crystal	case	method	remark	stable charge with the Fermi level at the VBM of 4H-SiC [e]	stable charge with the Fermi level at the CBM of 4H-SiC [e]
near-interface H interstitial in nitrided SiO2/4H-SiC on the polar faces	Si-face 4H-SiC(0001) with nitrided SiO2, in the amorphous SiO2 1.9 Å from interface 1, coordinated to 1 N at charge +1 and 1 Si at charge -1	HISS	one site in one model; shallow levels aren't counted	1	-1